Task: estimate the GAM result for Ga2 In1 N3 (No. 44).
Answer: atomic volume 13.5 Å³/atom

Q: What does hybrid DFT (HSE06) give for Ag1 Pd2 Y1 (No. 123)?
A: The near-Fermi-level density of states (DOS, window half-width ≈ 0.2 eV) is 0.271 states/eV per atom, the mean carrier speed at the Fermi energy is 6.070 10⁵ m/s, the G_VRH is 37.12 GPa, the Young's modulus E in the Hill approximation is 99.43 GPa, the c11 is 130.2 GPa and the c12 is 106.2 GPa.

Task: estimate the DFT (r2SCAN) result for Al1 Ga2 N1 Sb2 (No. 44).
Answer: atomic volume 21.2 Å³/atom

Task: estimate the DFT (LDA) result for Hg1 Pb2 Sn2 Te5 (No. 44).
Answer: near-Fermi-level density of states (DOS, window half-width ≈ 0.2 eV) 0.269 states/eV per atom

Task: estimate the r2SCAN+rVV10 result for Cs3AgTe (P63/m) (-0.5% uniaxial strain along [0001]) (remark: doubtful).
Answer: near-Fermi-level density of states (DOS, window half-width ≈ 0.2 eV) 0.343 states/eV per atom

Q: What does DFT (PBEsol) give for Ba1 Ca1 Fe1 (No. 11)?
A: The lowest optical-branch frequency at the BZ center (negative for an imaginary mode) is 46.48 cm⁻¹.

Q: What does hybrid DFT (HSE06) give for Cs1 Mg2 P2 Rb1 (No. 99)?
A: The computed min. direct gap is 2.308 eV.

Q: What does DFT (r2SCAN) give for Cd4 Hg2 S3 Se2 Te1 (No. 8) ((001) in-plane biaxial strain of -3.6%, no out-of-plane cell relaxation)?
A: The mean NN distance is 2.524 Å, the min. Te–1NN distance is 2.721 Å and the maximum first-shell bond length around tellurium is 2.758 Å.

Task: estimate the DFT (r2SCAN) result for Cd1 Mg1 S1 Se1 (No. 156).
Answer: lowest optical-branch frequency at the BZ center (negative for an imaginary mode) 59.05 cm⁻¹, direction-averaged lattice contribution to the thermal conductivity at room temperature 9.749 W/(m K), lattice contribution to the thermal conductivity normal to the c axis at room temperature 10.86 W/(m K), κL,c(300 K) 7.524 W/(m K) and average lattice thermal conductivity of the isotopically pure crystal at room temperature 10.09 W/(m K)

Q: What does r2SCAN+rVV10 give for MoSn2S6 (R-3) (remark: without LO-TO splitting)?
A: The highest-frequency Γ mode without LO–TO splitting is 347 cm⁻¹.

Q: What does SevenNet-l3i5 (machine-learned potential) give for kesterite Cu2CdGeSe4 (I-4)?
A: The atomic volume is 24.0 Å³/atom.

Task: estimate the PET-MAD-S 1.6 (machine-learned potential) result for Ba1 Br6 Ca2 (No. 162).
Answer: E_f -2.49 eV atom⁻¹

Q: What does DFT (r2SCAN) give for Cs1 Rb1 S1 (No. 216)?
A: The c44 is 4.75 GPa, the ν (Hill average) is 0.335, the longitudinal acoustic velocity (polycrystalline average) is 2.726 km/s, the polycrystalline transverse sound velocity is 1.358 km/s and the Debye temperature (elastic) is 130.1 K.

Task: estimate the DFT (r2SCAN) result for Sr3Ag2Cu2P4 (P-3m1).
Answer: near-Fermi-level density of states (DOS, window half-width ≈ 0.4 eV) 0.383 states/eV per atom

Q: What does PET-MAD-S 1.6 (machine-learned potential) give for Na3 P1 Se4 (No. 31)?
A: The G_VRH is 4.48 GPa, the Young's modulus E in the Hill approximation is 12.57 GPa, the ν (Hill average) is 0.403, the longitudinal acoustic velocity (polycrystalline average) is 3.090 km/s, the polycrystalline transverse sound velocity is 1.243 km/s and the Debye temperature (elastic) is 135.2 K.

Task: estimate the hybrid DFT (HSE06) result for Au1 Ge1 Lu1 (No. 186) (uniaxial [1-100] strain of +1%).
Answer: computed Eg 0.00 eV